Calculated properties

otherwise H-covered AlN(0001), reaction NH2* + H* → NH3(g) (recombinative desorption) at two neighbouring top atoms (Al-NH2 and Al-H), H on three top atoms in four, 1.00 nm² cell by r2SCAN+rVV10 (remark: not checked against measurements; the path was followed in a higher electronic state; the surface rearranged as it relaxed) → reaction energy (to the adsorbed products, before desorption) 1.81 eV, desorption energy of the gaseous product 2.40 eV